[LDA] TiAsS4 (#10), 2D sheet, number of layers: 2: work function = 6.34 eV
[LDA] CaRhP (#109), (110) slab, 10.2 Å thick film: work function = 3.66 eV
[PBEsol] ZrMoO4 (#65), (100) slab, 10.0 Å thick film: work function = 4.70 eV
[r²SCAN+rVV10] TiPd (#123), (110) slab, 9.9 Å thick film: work function = 4.22 eV
[rev-vdW-DF2] CaY2Ru (#123), (110) slab, 12.0 Å thick film: work function = 3.18 eV
[HSEsol] Ti4Mo3 (C2/m), (110) surface, 8.0 Å film: work function = 3.50 eV
[rVV10] In4S2Se3Te (#6), 2D sheet, number of layers: 2 (remark: doubtful): work function = 5.88 eV
[PBEsol] Co2Pt6Ni (#69), (010) slab, 22.5 Å thick film: work function = 5.55 eV
[r²SCAN] La8PtAu2, (110)-oriented film, film thickness ~10 Å, plane indexed on the ordered lattice, Y replacing the outermost La atoms: work function = 2.94 eV
[r²SCAN+D4] SrMgCu2Zn2 (P-3m1), (11-20) surface, 8.6 Å film: work function = 3.54 eV
[PBEsol] ZrTiAs, (100)-oriented film, roughly 8 Å in thickness, outermost Ti sites occupied by Sc: work function = 3.36 eV
[HSE06] TaPd2 (#71), (010) slab, 5.8 Å thick film: work function = 4.28 eV
[PBEsol] MnFe3Ni2 (C2/m), (001) surface, 5.2 Å film: work function = 4.65 eV
[r²SCAN] Hf5CN4 (#12), (110) slab, 12.1 Å thick film: work function = 3.49 eV
[MS-PBEl] Sr3RuC4 (#12), (010) slab, 9.4 Å thick film: work function = 3.27 eV
[PBEsol] HfZrAsP (#187), (11-20) slab, 7.4 Å thick film: work function = 4.04 eV
[r²SCAN+SOC] AuIn4Sb (R-3m), (11-20) surface, 6.9 Å film: work function = 4.10 eV
[r²SCAN+D3(BJ)] BaSrPdAl (#160), (11-20) slab, 4.4 Å thick film: work function = 2.46 eV
[HSE06] Zr4NbN4 (#87), (100) slab, 14.1 Å thick film: work function = 2.44 eV
[TASK] CV2, (110)-oriented film, roughly 7 Å in thickness, outermost V sites occupied by Cr (remark: doubtful): work function = 3.27 eV
[vdW-DF3-opt1] Ru2Co2NiAl5, (11-20)-oriented film, slab thickness of about 8 Å, surface indexed in the ordered cell: work function = 4.99 eV
[PBEsol] NaZrS2 (#166), (11-20) slab, 9.1 Å thick film: work function = 3.28 eV
[HLE17] SrRh2Ga2 (#129), (100) slab, 4.3 Å thick film: work function = 3.43 eV
[HSE06] Y4CoAg (#15), (001) slab, 11.6 Å thick film: work function = 2.92 eV